Mo3 P1 (Pm-3n) was studied in r2SCAN, where its net spin moment equals 0.00 Bohr magnetons per atom.
Within r2SCAN, H6 Mg2 Ni1 (Fm-3m) is found to have a net spin moment of 0.00 Bohr magnetons per atom.
Within r2SCAN, Fe1 Sb2 (Pnnm) is found to have a net spin moment of 0.00 Bohr magnetons per atom.
LuAuGe (Pnma) was studied in r2SCAN, where its net spin moment equals 0.00 Bohr magnetons per atom.
Within PBE, Au1 K1 (Pnma) is found to have a net spin moment of 0.00 Bohr magnetons per atom.
Within r2SCAN, Ge1 Pd1 Sc1 (P-62m) is found to have a net spin moment of 0.00 Bohr magnetons per atom.
Cl8 Fe1 Ta1 (Cmcm) was studied in r2SCAN+U+rVV10, where its net spin moment equals 0.00 Bohr magnetons per atom.
Within r2SCAN, GdRe4GeB (Cmmm) is found to have a net spin moment of 0.00 Bohr magnetons per atom.
Cu1 O3 Ta1 (C2/m) was studied in r2SCAN, where its net spin moment equals 0.00 Bohr magnetons per atom.
Cs1 Pd3 Tl5 (P6/mmm) was studied in r2SCAN, where its net spin moment equals 0.00 Bohr magnetons per atom.
B5 C1 Sc3 (Amm2) was studied in r2SCAN, where its net spin moment equals 0.00 Bohr magnetons per atom.
As1 Rh1 Ti1 (Pnma) was studied in PBE, where its net spin moment equals 0.00 Bohr magnetons per atom.
B7 Co4 Nb3 (Cmcm) was studied in r2SCAN (remark: the magnetic order is undecided), where its net spin moment equals 0.09 Bohr magnetons per atom.
Within PBE, rutile NbO2 (P42/mnm) is found to have a net spin moment of 0.00 Bohr magnetons per atom.
Within r2SCAN+rVV10, ordered AgI0.5Br0.5 (P4/mmm) is found to have a net spin moment of 0.00 Bohr magnetons per atom.
Mo1 O4 Tl2 (C2) was studied in PBE, where its net spin moment equals 0.00 Bohr magnetons per atom.